* excess sulfur atom in a-Ti₃₇Al₂₇C₃₆, mean of the per-cell values: r2SCAN (remark: not checked against measurements; a site's energy may be too low, if the glass itself settled; a cell of the glass isn't fully settled; the settled glass's own saddles weren't calculated, which makes the barrier unsure; a most stable site has a host atom moved to another place, and a lower one may have been missed; the glass itself settled at a site, which makes this unsure; a learned potential made the glass) ZPVE correction to the diffusion activation energy -0.02 eV